With r²SCAN+rVV10, we obtain for a Pca2_1 HfO2 (110) slab in vacuum (8 cation layers) (c as the polar axis, biaxial strain of +1.5%, no adsorbates) (remark: this method missed its lab check) a cation interlayer relaxation Δd_1,2 vs. bulk (counted from the surface inward, top and bottom averaged) of -18.8 %, a cation interlayer relaxation Δd_2,3 vs. bulk (counted from the surface inward, top and bottom averaged) of 8.5 %, a cation interlayer relaxation Δd_3,4 vs. bulk (counted from the surface inward, top and bottom averaged) of -6.2 % and a cation interlayer relaxation Δd_4,5 vs. bulk (counted from the surface inward, top and bottom averaged) of 3.8 %.